With HSE06+rVV10 on r²SCAN+rVV10 geometries, we obtain for one Pd atom on defect-free freestanding single-layer 1H-MoTe2 (remark: not checked against measurements) a through-plane migration barrier across the sheet from the landing site of 1.05 eV.
Calculations on one Zr atom on free-standing monolayer h-BN with a single B vacancy with RPBE on r²SCAN+rVV10 geometries (remark: not checked against measurements; leaving the opening costs more) yield a through-plane migration barrier across the sheet from the landing site of 2.16 eV.
Calculations on one Cs atom on a freestanding ML h-BN membrane with a double-vacancy (DV) defect with RPBE on r²SCAN+rVV10 geometries (remark: not checked against measurements) yield a through-plane migration barrier across the sheet from the landing site of 5.72 eV.
With RPBE on r²SCAN+rVV10 geometries, we obtain for single Y adatom on free-standing pristine graphene (remark: not checked against measurements; assumes that the spin changes freely) a through-plane migration barrier across the sheet from the landing site of 7.92 eV.
With r²SCAN+rVV10, we obtain for single Ir atom on free-standing ML 1H-MoSe2 with one empty Se column (remark: not checked against measurements; leaving the opening costs more) a through-plane migration barrier across the sheet from the landing site of 0.45 eV.
Calculations on one Na atom on free-standing pristine graphene, at 6% biaxial tension with rev-vdW-DF2 on r²SCAN+rVV10 geometries (remark: not checked against measurements) yield a through-plane migration barrier across the sheet from the landing site of 10.82 eV.
Calculations on one Au atom on free-standing monolayer h-BN with a six-atom hole (one ring) with r²SCAN+rVV10 (remark: not checked against measurements; the atom falls into the opening, which then holds it; leaving the opening costs more) yield a through-plane migration barrier across the sheet from the landing site of 0.00 eV.
Calculations on atomic nitrogen (one atom) on a free-standing pristine two-layer sheet of hexagonal SiO2 with HSE06-D3(BJ) on r²SCAN+rVV10 geometries (remark: r2SCAN+rVV10 missed the one such barrier measured; the atom probably desorbs more easily than it passes; partly strain, at r2SCAN+rVV10's lattice constant) yield a through-sheet diffusion barrier measured from the landing position of 0.41 eV.
Calculations on one Ru atom on free-standing graphene with a single C vacancy, at 2% biaxial tension with HSE06+rVV10 on r²SCAN+rVV10 geometries (remark: not checked against measurements; leaving the opening costs more) yield a through-plane migration barrier across the sheet from the landing site of 3.09 eV.
With rev-vdW-DF2 on r²SCAN+rVV10 geometries, we obtain for single Ni atom on free-standing graphene with a six-atom vacancy (one ring removed) whose 6 edge atoms are each terminated by one F (remark: not checked against measurements; a trap on the path costs more to leave) a through-plane migration barrier across the sheet from the landing site of 1.18 eV.
With RPBE on r²SCAN+rVV10 geometries, we obtain for one niobium atom on an unsupported, defect-free monolayer of GaS (remark: not checked against measurements; the top is a crossing of two electronic states; a trap on the path costs more to leave; the highest hop lies on one face, not in the crossing) a through-plane migration barrier across the sheet from the landing site of 0.15 eV.
With HSE06+rVV10 on r²SCAN+rVV10 geometries, we obtain for one Pb atom on a suspended graphene membrane with two adjacent carbon atoms missing (remark: not checked against measurements; a trap on the path costs more to leave; the highest hop lies on one face, not in the crossing; leaving the opening costs more) a through-plane migration barrier across the sheet from the landing site of 0.49 eV.
With rev-vdW-DF2 on r²SCAN+rVV10 geometries, we obtain for a lone Ir atom on free-standing graphene with a single C vacancy, strained by +2% biaxially (remark: not checked against measurements; the saddle is unconfirmed; leaving the opening costs more) a through-plane migration barrier across the sheet from the landing site of 2.58 eV.
Calculations on single Ir atom on suspended 1H-MoS2 monolayer with three S-column vacancies surrounding a single ring with r²SCAN+rVV10 (remark: not checked against measurements; may not be converged; leaving the opening costs more) yield a through-plane migration barrier across the sheet from the landing site of 0.52 eV and a permeation barrier across the sheet, referenced to the lowest-energy site of 0.58 eV.
With rev-vdW-DF2 on r²SCAN+rVV10 geometries, we obtain for one Ta atom on defect-free freestanding single-layer 1H-MoTe2 (remark: not checked against measurements; the top is a crossing of two electronic states; a trap on the path costs more to leave; assumes that the spin changes freely) a through-plane migration barrier across the sheet from the landing site of 0.27 eV.
Calculations on Al on free-standing 1L h-BN with a V_B under +2% biaxial strain (tensile) with rev-vdW-DF2 on r²SCAN+rVV10 geometries (remark: not checked against measurements; the saddle is unconfirmed; leaving the opening costs more) yield a through-plane migration barrier across the sheet from the landing site of 0.01 eV.
With RPBE on r²SCAN+rVV10 geometries, we obtain for one In atom on substrate-free monolayer 1H-MoSe2 with a Mo-centred vacancy including three of its first-shell Se atoms (cut from the top face) (remark: not checked against measurements; leaving the opening costs more) an E_a for penetration of the sheet from above, from the landing site of 0.45 eV, an E_a for penetration of the sheet from below, from the landing site of 0.39 eV and a permeation barrier across the sheet, referenced to the lowest-energy site of 0.43 eV.
With r²SCAN+rVV10, we obtain for single Ru atom on free-standing pristine h-BN monolayer (remark: not checked against measurements; the top is a crossing of two electronic states) a through-plane migration barrier across the sheet from the landing site of 5.51 eV.
Calculations on one Bi atom on free-standing monolayer 1T-HfSe2 with one Se vacancy in the upper face with RPBE on r²SCAN+rVV10 geometries (remark: not checked against measurements; may not be converged) yield an E_a for penetration of the sheet from above, from the landing site of 3.88 eV and an E_a for penetration of the sheet from below, from the landing site of 1.86 eV.
Calculations on single Mg atom on freestanding 1H-MoSe2 monolayer with two adjacent Se column vacancies (four Se atoms missing) with rev-vdW-DF2 on r²SCAN+rVV10 geometries (remark: not checked against measurements; assumes that the spin changes freely; leaving the opening costs more) yield a through-plane migration barrier across the sheet from the landing site of 0.74 eV and a permeation barrier across the sheet, referenced to the lowest-energy site of 0.94 eV.
Calculations on one W atom on free-standing monolayer 1H-MoS2 with O in place of one S of the upper face with HSE06+rVV10 on r²SCAN+rVV10 geometries (remark: not checked against measurements; the atom pulls one of the sheet's from its place; a trap on the path costs more to leave; assumes that the spin changes freely) yield an E_a for penetration of the sheet from above, from the landing site of 1.33 eV and an E_a for penetration of the sheet from below, from the landing site of 2.98 eV.
Calculations on a single F atom on a pristine freestanding h-BN monolayer with HSE06-D3(BJ) on r²SCAN+rVV10 geometries (remark: r2SCAN+rVV10 missed the one such barrier measured; bonds of the sheet break open; the atom probably desorbs more easily than it passes; partly strain, at r2SCAN+rVV10's lattice constant) yield a through-sheet diffusion barrier measured from the landing position of 5.20 eV.
With HSE06+rVV10 on r²SCAN+rVV10 geometries, we obtain for single Mn atom on free-standing pristine h-BN monolayer (remark: not checked against measurements; assumes that the spin changes freely) a through-plane migration barrier across the sheet from the landing site of 7.31 eV.
With rev-vdW-DF2 on r²SCAN+rVV10 geometries, we obtain for one Ca atom on free-standing monolayer h-BN with a V_B + 3 O complex (single B vacancy, 3 rim atoms replaced by O) (remark: not checked against measurements) a through-plane migration barrier across the sheet from the landing site of 2.70 eV.
Calculations on one cadmium atom on an unsupported, defect-free monolayer of InSe with RPBE on r²SCAN+rVV10 geometries (remark: not checked against measurements) yield a through-plane migration barrier across the sheet from the landing site of 1.82 eV.
Calculations on one Al atom on suspended graphene bearing a triple-vacancy defect with rev-vdW-DF2 on r²SCAN+rVV10 geometries (remark: not checked against measurements; leaving the opening costs more) yield a through-plane migration barrier across the sheet from the landing site of 0.18 eV.
Calculations on one Au atom on suspended single-layer 1H-MoTe2 containing one Mo vacancy with HSE06+rVV10 on r²SCAN+rVV10 geometries (remark: not checked against measurements; a trap on the path costs more to leave; leaving the opening costs more) yield a through-plane migration barrier across the sheet from the landing site of 0.56 eV.
With rev-vdW-DF2 on r²SCAN+rVV10 geometries, we obtain for one In atom on free-standing monolayer 1T-TiS2 with one S vacancy in the upper face (remark: not checked against measurements; a trap on the path costs more to leave) an E_a for penetration of the sheet from above, from the landing site of 2.57 eV and an E_a for penetration of the sheet from below, from the landing site of 2.83 eV.
With HSE06+rVV10 on r²SCAN+rVV10 geometries, we obtain for one Y atom on defect-free freestanding single-layer 1H-MoS2 (remark: not checked against measurements) a through-plane migration barrier across the sheet from the landing site of 3.59 eV.
Calculations on isolated Sr atom on defective free-standing ML 1T-SnS2 (one V_S, upper S sublayer) with RPBE on r²SCAN+rVV10 geometries (remark: not checked against measurements; a trap on the path costs more to leave; the highest hop lies on one face, not in the crossing) yield an E_a for penetration of the sheet from above, from the landing site of 0.78 eV and an E_a for penetration of the sheet from below, from the landing site of 1.14 eV.
Calculations on one Fe atom on suspended graphene with a tetravacancy of one C and its three nearest neighbours, mono-H-terminated at all 6 rim atoms with r²SCAN+rVV10 (remark: not checked against measurements) yield a through-plane migration barrier across the sheet from the landing site of 1.00 eV.
Calculations on one Nb atom on free-standing graphene with a Stone-Wales defect with rev-vdW-DF2 on r²SCAN+rVV10 geometries (remark: not checked against measurements) yield a through-plane migration barrier across the sheet from the landing site of 3.52 eV.